At the r2SCAN level, SrIrGe3(100) (space group I4mm) shows an E_vac − E_F of 3.90 eV.
According to r2SCAN, TiTaRe2(110) (space group Fm-3m) has an E_vac − E_F of 4.69 eV.
At the r2SCAN level, SrMg6In2(102) (space group P4/mmm) shows an E_vac − E_F of 3.60 eV.
According to r2SCAN, ThMn2Co3(11-21) (space group P6/mmm) has an E_vac − E_F of 3.80 eV.
According to r2SCAN, the (10-10) surface of VAl5 (space group P6322) has an E_vac − E_F of 4.18 eV.
According to r2SCAN, the (111) surface of HfNbB3 (space group Cmcm) has an E_vac − E_F of 3.98 eV.
At the r2SCAN+rVV10 level, PaZr2(130) (space group Cmcm) shows an E_vac − E_F of 3.86 eV.
According to r2SCAN+rVV10, the (10-12) surface of NiAs-type NbS (space group P63/mmc) has an E_vac − E_F of 3.69 eV.
At the r2SCAN level, Mg5NbRh6(11-22) (space group P-3m1) shows an E_vac − E_F of 3.93 eV.
At the r2SCAN level, Nb3C(120) (space group Pmmn) shows an E_vac − E_F of 4.11 eV.
At the r2SCAN level, FeGe2(101) (space group I4/mcm) shows an E_vac − E_F of 4.53 eV.
According to r2SCAN, Zr6O2N(10-10) (space group P-31m) has an E_vac − E_F of 2.93 eV.